Computed values

DFT (r2SCAN) run on ordered Hg₀.₅Zn₀.₅Se (102) in I4̄2d finished: E_surf = 0.3 J m⁻²
DFT (r2SCAN) run on Fe₅Pt (111) in Cmmm finished: E_surf = 2.4 J m⁻²